## FeVSe3 (space group P21)
r²SCAN+rVV10 results
in-plane conduction-band effective mass: 6.0 m₀
density of states effective mass for electrons: 13 m₀
effective DOS Nc (T = 300 K): 1.2e+21 per cm³
energy separation to the next conduction band of the same spin: 0.00 eV
mh: 4.2 m₀
effective mass of holes within the layers: 3.2 m₀

## Ni(CO3)(O2) (space group P1)
r²SCAN+U+rVV10 results
in-plane conduction-band effective mass: 14 m₀
density of states effective mass for electrons: 15 m₀
effective DOS Nc (T = 300 K): 1.5e+21 per cm³
energy separation to the next conduction band of the same spin: 0.15 eV
mh: 4.0 m₀
effective mass of holes within the layers: 2.7 m₀

## V3TeBr4Cl3 (space group P1)
r²SCAN+U+rVV10 results
in-plane conduction-band effective mass: 14 m₀
density of states effective mass for electrons: 9.4 m₀
effective DOS Nc (T = 300 K): 7.2e+20 per cm³
energy separation to the next conduction band of the same spin: 0.08 eV
absolute energy difference between the majority- and minority-spin conduction band edges: 1.30 eV
mh: 6.2 m₀